Computed values

At the rev-vdW-DF2//r²SCAN+rVV10 level, the etch step (*Si)SiH2F + HF(g) + H2O(g) → *SiH + H2O(g) + SiH2F2(g) (HF breaking the last Si-Si back bond, with H2O as the proton's relay) on slab of Si(111) whose top-layer atoms are each capped with one H (1.15 nm² supercell) (remark: r2SCAN+rVV10 missed its lab check on barriers) shows an energy barrier from the adsorbed reactants to the transition state of 0.98 eV, an energy of the transition state with respect to the infinitely separated reactants of 0.21 eV and a ΔE‡_rev (adsorbed products → TS) of 1.74 eV.
At the HSE06-D3(BJ)//r²SCAN+rVV10 with a ωB97M-V cluster correction level, the etch step (*O)3Si(CH3) + H2O(g) → (*O)2Si(CH3)(OH) + *OH (H2O breaking the Si-O back bond) on SiO2(101) surface in the α-cristobalite phase with a silanol number of 4.9 OH/nm² (single silanols) (1.63 nm² supercell) (remark: r2SCAN+rVV10 missed its lab check on barriers) shows an energy barrier from the adsorbed reactants to the transition state of 2.12 eV, an energy of the transition state with respect to the infinitely separated reactants of 1.56 eV and a reverse barrier height of 1.56 eV.